When CH3CC on Hf/N-terminated HfN(100) is calculated with rev-vdW-DF2, the minimum adsorbate–surface C–Hf distance is 2.24 angstrom, the length of the longest C-C bond within the adsorbed species is 1.49 angstrom and the carbon–hydrogen bond length in the adsorbate is 1.10 angstrom.